DFT results

W on Ga's site with added H near the interface of amorphous SiO2 on amorphous InGaZnO4 (model 2), 6.8 Å into the amorphous InGaZnO4 from interface 1 by HISS (remark: one site in one model; shallow levels aren't counted; includes a wider rearrangement of the stack) -> most stable charge state over the full EF range of the a-InGaZnO4 bandgap 4 e
O vacancy with 2 added H atoms near the amorphous HfO2/amorphous InGaZnO4 interface, z = 0.0 Å into amorphous HfO2, with z = 0 at interface 1 by HISS (remark: one site in one model; shallow levels aren't counted; the passivant doesn't stay bonded at the defect; includes a wider rearrangement of the stack; its depth differs with its charge) -> most stable charge state over the full EF range of the a-InGaZnO4 bandgap 4 e
Ga-site W with added F close to the a-Al2O3/a-InGaZnO4 interface, z = 6.7 Å into amorphous InGaZnO4, with z = 0 at interface 1 by r²SCAN (remark: one site in one model; shallow levels aren't counted; includes a wider rearrangement of the stack) -> most stable charge state over the full EF range of the a-InGaZnO4 bandgap 2 e